r2SCAN predicts that Ge at the Ga position (site 2 of 3) in In$_3$Ga$_3$PAs$_5$ (Cm) (16.7% Ge doping) (remark: doubtful: the k-mesh, or the interpolation on it, may be too coarse) has a ⟨d⟩ from the doped site to its 4 NNs of 2.506 Å.

PBEsol predicts that a (010) slab of ScAu$_5$ (C2/m) (film thickness 6.1 Å) has a near-Fermi-level density of states (DOS, window half-width ≈ 0.2 eV) of 0.473 states/eV per atom.

SG4 predicts that a (100) slab of YCoGe$_2$ (Cmcm) (film thickness 6.1 Å) (remark: doubtful: it includes the strain energy of another functional's geometry) has a γ$_{surf}$ of 1.6 J m⁻².

r2SCAN gives P substituting for Se in W2SeTe3 (P-3m1) (1 in 8) (remark: doubtful: it includes the strain energy of another functional's geometry) a substitution energy of 1.1 eV.

r2SCAN predicts that Lu at the Ir position in CoSb2-type IrN$_2$ (1 in every 12 substituted) has an a of 4.876 Å, a b of 4.938 Å, a unit-cell parameter c of 4.902 Å, a ⟨d⟩ from the doped site to its 6 NNs of 2.230 Å and a relative change in volume per atom of 2.434 %.

rVV10 gives a 2D sheet of MnPd$_2$O$_6$ (P$\bar{3}$1m) (1-layer-thick film) a cleaving energy of 0.4 J m⁻².

SG4 predicts that the (100) surface of SrCuGe (I41md) (8.6 Å film) has a vacuum work function of 3.0 eV.

optB86b-vdW gives Al$_2$AsSb (I$\bar{4}$2d) a formation energy from the elements of -0.3 eV atom⁻¹.

PBEsol gives Cr at the Si position in beta-Mg$_2$SiO$_4$ (1 in every 4 substituted) a calculated HOMO-LUMO gap of 1.062 eV.

optB88-vdW gives a (110) slab of Ba$_3$Ca (P4/mmm) (film thickness 10.1 Å) a near-Fermi-level density of states (DOS, window half-width ≈ 0.2 eV) of 1.521 states/eV per atom.

PET-OMAD-S (machine-learned potential) gives SrPdCuGe2 (I-4m2, #119) a Voigt–Reuss–Hill shear modulus of 36.57 GPa, a VRH Young's modulus of 95.23 GPa, a single-crystal elastic constant C11 of 140.3 GPa, a single-crystal elastic constant C12 of 32.46 GPa, a single-crystal elastic constant C13 of 62.51 GPa and a single-crystal elastic constant C33 of 127.0 GPa.

HSE06 predicts that O at the N position (site 2 of 2) in Ga$_7$N$_2$P$_2$As$_3$ (P1) (1 in every 4 substituted) (remark: doubtful: it includes the strain energy of another functional's geometry) has a substitution energy of -1.7 eV.

r2SCAN+rVV10 gives CaBiO$_2$I (Cmcm) a calculated E$_g$ (direct) of 3.685 eV.

HSE06+D3(BJ) gives a sheet of GeAs2 (Pbam) (1 layer) an E$_{vac}$ − E$_{VBM}$ of 5.5 eV.

r2SCAN predicts that SrCu$_3$ (P6$_3$/mmc) has a cell volume per atom of 20 Å^3/atom.

HSE06 predicts that a neutral Pd vacancy (next to 8 Pd, 2 Pt and 2 V) in VPt2Pd6 (Fmmm) (27-atom cell, from the pure elements) (remark: doubtful: it includes the strain energy of another functional's geometry) has an E$_{form}$ of 1.3 eV.